Simulation summary

With optB88-vdW, we obtain for ZrScRh10 in C2/m (-2.25% uniaxial strain along [100], other dimensions held) a density of states within about 0.4 eV of the Fermi level of 1.116 states/eV per atom.

Calculations on LaYGa2Al2 in P-3m1 with BLYP (remark: doubtful: it includes the strain energy of another functional's geometry) yield an energy of formation of -0.57 eV/atom.

Calculations on Ti6IrBi in Pm-3 (+1% biaxial strain in the (001) plane) with r²SCAN-L yield a density of states within about 0.2 eV of the Fermi level of 1.085 states/eV per atom.

With hybrid DFT (HSE06), we obtain for α-TiAu (remark: doubtful: it includes the strain energy of another functional's geometry) an energy of formation of -0.44 eV/atom.

Calculations on SrTa2S5O in Cm, No. 8 (uniaxially strained by +2% along [001], zero transverse strain) with SevenNet-l3i5 (machine-learned potential) yield an energy relative to the unstrained cell of 1.295 meV/atom and a uniaxial stress, positive in tension of 0.900 GPa.

Calculations on Mn3Pb in P4mm, No. 99 with DFT (r2SCAN) yield an elastic constant C33 of 74.25 GPa, an elastic constant C44 of 48.57 GPa, a highest zone-centre vibration of the computed cell of 194.2 cm⁻¹, a largest spin moment on one atom of 4.089 μB, a Poisson's ratio (Hill average) of 0.232 and a longitudinal speed of sound in a polycrystal of 3.537 km/s.

Calculations on HfCu2 in P6/mmm, No. 191 with N12 yield a density of states within about 0.2 eV of the Fermi level of 0.466 states/eV per atom and a mean Fermi velocity of 4.560 10⁵ m/s.

With hybrid DFT (HSE06), we obtain for zinc aluminum selenide (ZnAl2Se4) in I-42m, No. 121 ((110) in-plane biaxial strain of +1%) a theoretical band gap of 2.93 eV. In the lab, unstrained ZnAl2Se4 (I-4) shows a band gap of 3.68 eV (single crystal, 10 K, direct, from A exciton series limit, E||c, excitonic reflection spectra).

With optB86b-vdW, we obtain for HfSn2S4Se2 in P-3m1, No. 164 a volume of 23.8 Å³/atom.

Calculations on TiNb2Si2C5 in R3m, No. 160 with r²SCAN+SOC yield a volume of 12.5 Å³/atom.

With DFT-PBEsol, we obtain for HfSe2 in P21/c a volume of 22.3 Å³/atom.

Calculations on MgFeGa in I4mm, No. 107 with DFT-PBEsol (remark: not the ground state) yield an energy of formation of 0.03 eV/atom.

With r²SCAN+D3(BJ), we obtain for ordered HgBr1.5I0.5 in Cm, No. 8 (at 2 GPa) a theoretical smallest direct gap of 1.812 eV.

Calculations on Mg2AsP7 in P1 (+1% biaxial strain in the (001) plane) with DFT (r2SCAN) (remark: without LO-TO splitting) yield a top optical phonon of 477 cm-1.

With PBEsol+DMFT, we obtain for ZrTiNbN3 in P3m1, No. 156 a theoretical band gap of 0.00 eV.

Calculations on BaInGa3 in I-4m2, No. 119 ((001) in-plane biaxial strain of +2%) with PET-MAD-S 1.6 (machine-learned potential) yield a volume of 24.8 Å³/atom.